{"formula": "Ta(HBr)(NH)Br on N-terminated ε-TaN(10-11)", "xc": "rev-vdW-DF2", "Ta-N bond length within the adsorbate [Å]": 2.00, "N-H bond length within the adsorbate [Å]": 1.03}